First-principles data

At the DFT-PBEsol level, Ti4HgPbC2 [P-6m2] shows a unit-cell edge length a of 3.136 Å and a lattice parameter c of 13.87 Å.